Computed values

transition-state theory on HSE06-D3(BJ)//r²SCAN+rVV10 gives the etch step *OH + *OH → *O + H2O(g) (H2O forming from OH and a neighbouring OH; once the site has reacted with 2 HCl) on pristine (1-102) facet of α-Al<sub>2</sub>O<sub>3</sub> (1.22 nm² surface cell) (remark: not checked against measurements; the initial surface may have a lower form; the products lie above the transition state) a log (base 10) of the elementary rate constant for barrier crossing, in 1/s, at a temperature of 25 °C of -11.4, a log (base 10) of the elementary rate constant for barrier crossing, in 1/s, at a temperature of 250 °C of -0.7 and a log (base 10) of the elementary rate constant for barrier crossing, in 1/s, at a temperature of 600 °C of 5.0.

transition-state theory on ωB97M-V//r²SCAN+rVV10 with a CCSD(T) cluster correction gives the reaction Ge2H6(g) + H* → GeH3* + GeH4(g) (exchange with a surface group; the molecule's Ge atom gives one of its own H atoms to the leaving group, and takes the surface's) at a surface Si atom that is rebonded to a step on hydrogen-covered silicon (001)-2×1 surface containing rebonded SB steps (4.73 nm² surface cell) (remark: not checked against measurements) a log k (base 10, s⁻¹) referenced to the adsorbed state, T = 800 °C of 5.6 and a log k (base 10, s⁻¹) referenced to the adsorbed state, T = 1000 °C of 6.9.

transition-state theory on HSE06-D3(BJ)//r²SCAN+rVV10 predicts that the reaction La-O-H* + SiCl4 → La-O-SiCl3* + HCl (next cycle's ligand exchange; following O-H* + LaCp3 → O-La(C5H5)2* + CpH and then O-La(C5H5)2* + H2O → O-La(C5H5)(OH)* + CpH and then O-La(C5H5)(OH)* + H2O → O-La(OH)2* + CpH; the grafted La is bonded to two O and two OH of the surface) on α-cristobalite SiO<sub>2</sub>(101) slab with 4.9 single Si–OH groups per square nanometer of surface (1.63 nm² supercell) (remark: r2SCAN+rVV10 missed its lab check on barriers; a lower path may exist; the starting surface has a lower form) has a log₁₀ of the barrier-crossing rate constant (s⁻¹) from an intermediate at 100 °C of 6.2, a log₁₀ of the barrier-crossing rate constant (s⁻¹) from an intermediate at 200 °C of 7.6, a log₁₀ of the barrier-crossing rate constant (s⁻¹) from an intermediate at 300 °C of 8.5 and a log₁₀ of the barrier-crossing rate constant (s⁻¹) from an intermediate at 400 °C of 9.2.

transition-state theory on HSE06-D3(BJ)//r²SCAN+rVV10 with a ωB97M-V cluster correction predicts that the etch step (*GeH)(*Si)2Si(OH) + H2O(g) + H2O(g) → (*Si)2Si(OH)2 + *GeH2 + H2O(g) (H2O breaking the Si-Ge dimer bond, with a second H2O as the proton's relay) on (100)-oriented Si<sub>0.5</sub>Ge<sub>0.5</sub> with a 2×1 surface whose dimer atoms each carry one H (attack on the 2.47 Å bond of Si, initial distances to O, Si, Si and Ge of 1.66, 2.35, 2.36 and 2.47 Å respectively, 1.22 nm² slab cell) (remark: r2SCAN+rVV10 missed its lab check on barriers; one random arrangement of the alloy; the saddle may be that of another motion) has a decadic logarithm of the barrier-crossing rate constant in s⁻¹ from the adsorbed state at 25 °C of -4.4, a decadic logarithm of the barrier-crossing rate constant in s⁻¹ from the adsorbed state at 250 °C of 2.3 and a decadic logarithm of the barrier-crossing rate constant in s⁻¹ from the adsorbed state at 600 °C of 5.8.

transition-state theory on HSE06-D3(BJ)//r²SCAN+rVV10 with a CCSD(T) cluster correction gives the reaction N-H* + SiHMe(OEt)2 → N-SiHMe(OEt)* + EtOH (first ligand exchange) on β-Si<sub>3</sub>N<sub>4</sub>(0001) surface with 6.0 NH<sub>2</sub>/nm² and 6.0 NH/nm² (1.50 nm² supercell) (remark: r2SCAN+rVV10 missed its lab check on barriers; a higher saddle may lie on the way) a decadic logarithm of the unimolecular rate constant (s⁻¹) for reaction of the adsorbed complex at 100 °C of -6.3, a decadic logarithm of the unimolecular rate constant (s⁻¹) for reaction of the adsorbed complex at 200 °C of -2.5, a decadic logarithm of the unimolecular rate constant (s⁻¹) for reaction of the adsorbed complex at 300 °C of 0.0 and a decadic logarithm of the unimolecular rate constant (s⁻¹) for reaction of the adsorbed complex at 400 °C of 1.7.

transition-state theory on HSE06-D3(BJ)//r²SCAN+rVV10 gives the reaction CH3* + H* → CH4(g) (recombinative desorption) at neighbouring atoms of two dimers in one row (Ge-CH3 and Ge-H) on otherwise H-saturated Ge(001)(2×1) (2.56 nm² surface cell) (remark: r2SCAN+rVV10 missed its lab check on barriers) a log10 of k in 1/s for the activated step at a temperature of 300 °C of -9.3, a log10 of k in 1/s for the activated step at a temperature of 400 °C of -6.0 and a log10 of k in 1/s for the activated step at a temperature of 500 °C of -3.5.